Calculated properties

Task: estimate the r2SCAN + SOC result for electrons in CaV2O2F8 (C2/m) (remark: The electrons are so heavy that they may hop rather than move in bands, which the calculation assumes).
Answer: Seebeck coefficient at 900 K (doping 1e+18 per cm³) -856 μV/K, Seebeck coefficient at 900 K (doping 1e+19 per cm³) -658 μV/K, Seebeck coefficient at 900 K (doping 1e+20 per cm³) -459 μV/K and Seebeck coefficient at 900 K (doping 1e+21 per cm³) -258 μV/K

Task: estimate the HSE06 + SOC result for electron transport in SrCaGe (#62).
Answer: Seebeck coefficient at 900 K (doping 1e+18 per cm³) -466 μV/K, Seebeck coefficient at 900 K (doping 1e+19 per cm³) -342 μV/K, Seebeck coefficient at 900 K (doping 1e+20 per cm³) -180 μV/K and Seebeck coefficient at 900 K (doping 1e+21 per cm³) -100 μV/K

Q: What does r2SCAN + SOC give for electron transport in LiCaN (#62)?
A: The Seebeck coefficient at 900 K (doping 1e+18 per cm³) is -495 μV/K, the Seebeck coefficient at 900 K (doping 1e+19 per cm³) is -300 μV/K and the Seebeck coefficient at 900 K (doping 1e+20 per cm³) is -129 μV/K.

Q: What does r2SCAN + SOC give for electron transport in Li$_{6}$MoN$_{4}$ (#137)?
A: The Seebeck coefficient at 900 K (doping 1e+18 per cm³) is -776 μV/K, the Seebeck coefficient at 900 K (doping 1e+19 per cm³) is -578 μV/K, the Seebeck coefficient at 900 K (doping 1e+20 per cm³) is -380 μV/K and the Seebeck coefficient at 900 K (doping 1e+21 per cm³) is -188 μV/K.

Q: What does r2SCAN + SOC give for electron transport in tellurium dioxide (#43)?
A: The Seebeck coefficient at 900 K (doping 1e+18 per cm³) is -665 μV/K, the Seebeck coefficient at 900 K (doping 1e+19 per cm³) is -468 μV/K, the Seebeck coefficient at 900 K (doping 1e+20 per cm³) is -283 μV/K and the Seebeck coefficient at 900 K (doping 1e+21 per cm³) is -150 μV/K.

Task: estimate the r2SCAN + SOC result for hole carriers in SrTiV$_{2}$O$_{8}$ (#12).
Answer: Seebeck coefficient at 900 K (doping 1e+18 per cm³) 774 μV/K, Seebeck coefficient at 900 K (doping 1e+19 per cm³) 575 μV/K, Seebeck coefficient at 900 K (doping 1e+20 per cm³) 378 μV/K and Seebeck coefficient at 900 K (doping 1e+21 per cm³) 187 μV/K

Task: estimate the HSE06 + SOC result for hole carriers in tin selenohypodiphosphate (#14).
Answer: Seebeck coefficient at 900 K (doping 1e+18 per cm³) 711 μV/K, Seebeck coefficient at 900 K (doping 1e+19 per cm³) 513 μV/K, Seebeck coefficient at 900 K (doping 1e+20 per cm³) 317 μV/K and Seebeck coefficient at 900 K (doping 1e+21 per cm³) 134 μV/K

Task: estimate the HSE06 + SOC result for electron transport in Bi$_{2}$Cu$_{2}$O$_{2}$SeS (#99).
Answer: Seebeck coefficient at 900 K (doping 1e+18 per cm³) -417 μV/K, Seebeck coefficient at 900 K (doping 1e+19 per cm³) -356 μV/K, Seebeck coefficient at 900 K (doping 1e+20 per cm³) -191 μV/K and Seebeck coefficient at 900 K (doping 1e+21 per cm³) -94 μV/K

Q: What does HSE06 + SOC give for electrons in YScO2Se (P21/m)?
A: The Seebeck coefficient at 900 K (doping 1e+18 per cm³) is -659 μV/K, the Seebeck coefficient at 900 K (doping 1e+19 per cm³) is -461 μV/K, the Seebeck coefficient at 900 K (doping 1e+20 per cm³) is -268 μV/K and the Seebeck coefficient at 900 K (doping 1e+21 per cm³) is -110 μV/K.

Task: estimate the HSE06 hybrid DFT result for hole carriers in tetragonal terbium orthophosphate.
Answer: Seebeck coefficient at 900 K (doping 1e+18 per cm³) 874 μV/K, Seebeck coefficient at 900 K (doping 1e+19 per cm³) 676 μV/K, Seebeck coefficient at 900 K (doping 1e+20 per cm³) 478 μV/K and Seebeck coefficient at 900 K (doping 1e+21 per cm³) 283 μV/K

Task: estimate the r2SCAN + SOC result for electron transport in rock-salt magnesium sulphide (#225).
Answer: Seebeck coefficient at 900 K (doping 1e+18 per cm³) -604 μV/K, Seebeck coefficient at 900 K (doping 1e+19 per cm³) -406 μV/K, Seebeck coefficient at 900 K (doping 1e+20 per cm³) -216 μV/K and Seebeck coefficient at 900 K (doping 1e+21 per cm³) -74 μV/K

Q: What does r2SCAN + SOC give for electron transport in Cu$_{2}$HgGeTeSe$_{3}$ (#8) (remark: The undoped crystal's own electrons and holes change the coefficient by 10 μV/K or more up to 10¹⁹ per cm³ at 300 K, up to 10¹⁹ at 600 K and up to 10²⁰ at 900 K, and the second set's often at heavier doping and lower temperature too. Those values hang on the overlap, and on giving electrons and holes the same relaxation time. r2SCAN can close a real gap. HSE06 gives these bands a gap of 0.38 eV)?
A: The Seebeck coefficient at 900 K (doping 1e+18 per cm³) is -55 μV/K, the Seebeck coefficient at 900 K (doping 1e+19 per cm³) is -67 μV/K and the Seebeck coefficient at 900 K (doping 1e+20 per cm³) is -110 μV/K.

Task: estimate the r2SCAN + SOC result for electron transport in Sb$_{4}$O$_{5}$Br$_{2}$ (#14).
Answer: Seebeck coefficient at 900 K (doping 1e+18 per cm³) -673 μV/K, Seebeck coefficient at 900 K (doping 1e+19 per cm³) -476 μV/K, Seebeck coefficient at 900 K (doping 1e+20 per cm³) -285 μV/K and Seebeck coefficient at 900 K (doping 1e+21 per cm³) -127 μV/K

Q: What does r2SCAN + SOC give for hole carriers in rhombohedral barium bismuthate (remark: The undoped crystal's own electrons and holes change the coefficient by 10 μV/K or more up to 10¹⁸ per cm³ at 300 K, up to 10²⁰ at 600 K and up to 10²⁰ at 900 K, and the second set's often at heavier doping and lower temperature too. Those values, of which some even have their sign reversed, hang on the gap, and on giving electrons and holes the same relaxation time. r2SCAN usually makes a gap too narrow. HSE06 gives these bands a gap of 0.67 eV)?
A: The Seebeck coefficient at 900 K (doping 1e+18 per cm³) is -61 μV/K, the Seebeck coefficient at 900 K (doping 1e+19 per cm³) is -27 μV/K, the Seebeck coefficient at 900 K (doping 1e+20 per cm³) is 212 μV/K and the Seebeck coefficient at 900 K (doping 1e+21 per cm³) is 137 μV/K.

Q: What does r2SCAN + SOC give for electron transport in CuGaTeSe (#160) (remark: The undoped crystal's own electrons and holes change the coefficient by 10 μV/K or more up to 10²¹ per cm³ at 300 K, up to 10²¹ at 600 K and up to 10²¹ at 900 K, and the second set's often at heavier doping and lower temperature too. Those values hang on the overlap, and on giving electrons and holes the same relaxation time. r2SCAN can close a real gap. HSE06 gives these bands no gap)?
A: The Seebeck coefficient at 900 K (doping 1e+18 per cm³) is -61 μV/K, the Seebeck coefficient at 900 K (doping 1e+19 per cm³) is -61 μV/K, the Seebeck coefficient at 900 K (doping 1e+20 per cm³) is -65 μV/K and the Seebeck coefficient at 900 K (doping 1e+21 per cm³) is -75 μV/K.

Task: estimate the r2SCAN + SOC result for electron transport in Mg$_{2}$PdO$_{4}$ (#74) (remark: The undoped crystal's own electrons and holes change the coefficient by 10 μV/K or more up to 10¹⁸ per cm³ at 900 K, and the second set's often at heavier doping and lower temperature too. Those values hang on the gap, and on giving electrons and holes the same relaxation time. r2SCAN usually makes a gap too narrow. HSE06 gives these bands a gap of 2.47 eV).
Answer: Seebeck coefficient at 900 K (doping 1e+18 per cm³) -574 μV/K, Seebeck coefficient at 900 K (doping 1e+19 per cm³) -543 μV/K, Seebeck coefficient at 900 K (doping 1e+20 per cm³) -349 μV/K and Seebeck coefficient at 900 K (doping 1e+21 per cm³) -168 μV/K

Task: estimate the HSE06 + SOC result for hole carriers in K(HF)(H$_{2}$PO$_{4}$) (#14) (remark: The holes are so heavy that they may hop rather than move in bands, which the calculation assumes).
Answer: Seebeck coefficient at 900 K (doping 1e+18 per cm³) 891 μV/K, Seebeck coefficient at 900 K (doping 1e+19 per cm³) 692 μV/K, Seebeck coefficient at 900 K (doping 1e+20 per cm³) 494 μV/K and Seebeck coefficient at 900 K (doping 1e+21 per cm³) 295 μV/K

Q: What does r2SCAN + SOC give for electron transport in trirubidium hydrogen diselenate (#15)?
A: The Seebeck coefficient at 900 K (doping 1e+18 per cm³) is -565 μV/K, the Seebeck coefficient at 900 K (doping 1e+19 per cm³) is -368 μV/K and the Seebeck coefficient at 900 K (doping 1e+20 per cm³) is -180 μV/K.

Task: estimate the r2SCAN + SOC result for electron transport in HgSnS (#11) (remark: The undoped crystal's own electrons and holes change the coefficient by 10 μV/K or more up to 10²⁰ per cm³ at 300 K, up to 10²⁰ at 600 K and up to 10²⁰ at 900 K, and the second set's often at heavier doping and lower temperature too. Those values, of which some even have their sign reversed, hang on the overlap, and on giving electrons and holes the same relaxation time. r2SCAN can close a real gap. HSE06 gives these bands no gap).
Answer: Seebeck coefficient at 900 K (doping 1e+18 per cm³) 27 μV/K, Seebeck coefficient at 900 K (doping 1e+19 per cm³) 23 μV/K, Seebeck coefficient at 900 K (doping 1e+20 per cm³) -22 μV/K and Seebeck coefficient at 900 K (doping 1e+21 per cm³) -97 μV/K

Q: What does r2SCAN + SOC give for electron transport in orthorhombic perovskite potassium calcium fluoride?
A: The Seebeck coefficient at 900 K (doping 1e+18 per cm³) is -563 μV/K, the Seebeck coefficient at 900 K (doping 1e+19 per cm³) is -366 μV/K and the Seebeck coefficient at 900 K (doping 1e+20 per cm³) is -179 μV/K.

Q: What does HSE06 + SOC give for hole carriers in LiBeSb (#186)?
A: The Seebeck coefficient at 900 K (doping 1e+18 per cm³) is 533 μV/K, the Seebeck coefficient at 900 K (doping 1e+19 per cm³) is 345 μV/K and the Seebeck coefficient at 900 K (doping 1e+20 per cm³) is 168 μV/K.

Q: What does r2SCAN + SOC give for electron transport in SrGa$_{2}$(P$_{2}$O$_{7}$)$_{2}$ (#2)?
A: The Seebeck coefficient at 900 K (doping 1e+18 per cm³) is -549 μV/K, the Seebeck coefficient at 900 K (doping 1e+19 per cm³) is -352 μV/K and the Seebeck coefficient at 900 K (doping 1e+20 per cm³) is -168 μV/K.

Q: What does r2SCAN + SOC give for hole carriers in LaBiO$_{4}$ (#14) (remark: The undoped crystal's own electrons and holes change the coefficient by 10 μV/K or more up to 10¹⁸ per cm³ at 900 K, and the second set's often at heavier doping and lower temperature too. Those values hang on the gap, and on giving electrons and holes the same relaxation time. r2SCAN usually makes a gap too narrow. HSE06 gives these bands a gap of 2.23 eV)?
A: The Seebeck coefficient at 900 K (doping 1e+18 per cm³) is 720 μV/K, the Seebeck coefficient at 900 K (doping 1e+19 per cm³) is 612 μV/K, the Seebeck coefficient at 900 K (doping 1e+20 per cm³) is 414 μV/K and the Seebeck coefficient at 900 K (doping 1e+21 per cm³) is 220 μV/K.

Q: What does r2SCAN + SOC give for electron transport in V$_{2}$Te$_{2}$O$_{9}$ (#43) (remark: The electrons are so heavy that they may hop rather than move in bands, which the calculation assumes)?
A: The Seebeck coefficient at 900 K (doping 1e+18 per cm³) is -812 μV/K, the Seebeck coefficient at 900 K (doping 1e+19 per cm³) is -614 μV/K, the Seebeck coefficient at 900 K (doping 1e+20 per cm³) is -416 μV/K and the Seebeck coefficient at 900 K (doping 1e+21 per cm³) is -216 μV/K.

Q: What does r2SCAN + SOC give for hole carriers in CaGaAlSe$_{4}$ (#125)?
A: The Seebeck coefficient at 900 K (doping 1e+18 per cm³) is 728 μV/K, the Seebeck coefficient at 900 K (doping 1e+19 per cm³) is 530 μV/K, the Seebeck coefficient at 900 K (doping 1e+20 per cm³) is 333 μV/K and the Seebeck coefficient at 900 K (doping 1e+21 per cm³) is 147 μV/K.

Q: What does HSE06 + SOC give for holes in GaSnF4 (C2/m)?
A: The Seebeck coefficient at 900 K (doping 1e+18 per cm³) is 806 μV/K, the Seebeck coefficient at 900 K (doping 1e+19 per cm³) is 608 μV/K, the Seebeck coefficient at 900 K (doping 1e+20 per cm³) is 409 μV/K and the Seebeck coefficient at 900 K (doping 1e+21 per cm³) is 210 μV/K.

Q: What does HSE06 + SOC give for hole carriers in α-thorium pyrophosphate (remark: The holes are so heavy that they may hop rather than move in bands, which the calculation assumes)?
A: The Seebeck coefficient at 900 K (doping 1e+18 per cm³) is 856 μV/K, the Seebeck coefficient at 900 K (doping 1e+19 per cm³) is 658 μV/K, the Seebeck coefficient at 900 K (doping 1e+20 per cm³) is 460 μV/K and the Seebeck coefficient at 900 K (doping 1e+21 per cm³) is 261 μV/K.

Q: What does HSE06 + SOC give for holes in Ge2Sb2Se5 (P-3m1)?
A: The Seebeck coefficient at 900 K (doping 1e+18 per cm³) is -25 μV/K, the Seebeck coefficient at 900 K (doping 1e+19 per cm³) is -21 μV/K, the Seebeck coefficient at 900 K (doping 1e+20 per cm³) is 12 μV/K and the Seebeck coefficient at 900 K (doping 1e+21 per cm³) is 36 μV/K.

Q: What does HSE06 + SOC give for electron transport in SZO (#63)?
A: The Seebeck coefficient at 900 K (doping 1e+18 per cm³) is -649 μV/K, the Seebeck coefficient at 900 K (doping 1e+19 per cm³) is -452 μV/K, the Seebeck coefficient at 900 K (doping 1e+20 per cm³) is -264 μV/K and the Seebeck coefficient at 900 K (doping 1e+21 per cm³) is -127 μV/K.

Task: estimate the HSE06 + SOC result for electrons in Ca2ZnWN4 (Pmn21).
Answer: Seebeck coefficient at 900 K (doping 1e+18 per cm³) -711 μV/K, Seebeck coefficient at 900 K (doping 1e+19 per cm³) -512 μV/K, Seebeck coefficient at 900 K (doping 1e+20 per cm³) -314 μV/K and Seebeck coefficient at 900 K (doping 1e+21 per cm³) -120 μV/K

Task: estimate the r2SCAN + SOC result for holes in Cs2Pd3Se4 (Fmmm) (remark: The undoped crystal's own electrons and holes change the coefficient by 10 μV/K or more up to 10¹⁸ per cm³ at 900 K, and the second set's often at heavier doping and lower temperature too. Those values hang on the gap, and on giving electrons and holes the same relaxation time. r2SCAN usually makes a gap too narrow. HSE06 gives these bands a gap of 1.80 eV).
Answer: Seebeck coefficient at 900 K (doping 1e+18 per cm³) 363 μV/K, Seebeck coefficient at 900 K (doping 1e+19 per cm³) 545 μV/K, Seebeck coefficient at 900 K (doping 1e+20 per cm³) 353 μV/K and Seebeck coefficient at 900 K (doping 1e+21 per cm³) 153 μV/K

Task: estimate the r2SCAN + SOC result for hole carriers in YSO (#62).
Answer: Seebeck coefficient at 900 K (doping 1e+18 per cm³) 822 μV/K, Seebeck coefficient at 900 K (doping 1e+19 per cm³) 623 μV/K, Seebeck coefficient at 900 K (doping 1e+20 per cm³) 425 μV/K and Seebeck coefficient at 900 K (doping 1e+21 per cm³) 223 μV/K